Calculated properties

compound  functional  remark  result
gas-phase oxidative addition IrCp + H2O → IrHCp(OH)  PBE0-D3(BJ)//ωB97X-D3(BJ)  the same calculation in ωB97M-V missed its lab check on activation energies; strong spin-orbit coupling is left out  activation enthalpy at 298 K relative to the separated reactants on the triplet surface -42.6 kJ/mol
gas-phase ligand exchange between SiBr₄ and In(CH₃)₃ to form SiBr₃CH₃ and In(CH₃)₂Br  PW6B95-D3(BJ)//ωB97X-D3(BJ)  not checked against measurements  enthalpic barrier at 298 K from infinitely separated reactants along the singlet reaction path 84.0 kJ/mol
gas-phase ligand exchange between MoO₂F₂ and SiH(CH₃)₃ to form MoH(O)₂F and SiF(CH₃)₃  PW6B95-D3(BJ)//ωB97X-D3(BJ)  not checked against measurements  enthalpic barrier at 298 K from infinitely separated reactants along the singlet reaction path 37.7 kJ/mol